| Formula | Symmetry | Theory | Density of states within about 0.2 eV of the Fermi level [states/eV per atom] | Spin polarisation near the Fermi level [%] | Largest spin moment on one atom [μB] | experiment |
|---|---|---|---|---|---|---|
| CoFe | #156 | r2SCAN+rVV10 | 0.739 | -65.31 | 2.740 | CoFe (CuZn type, Pm-3m): ordered moment = 3 μB (for Fe, ordered state) |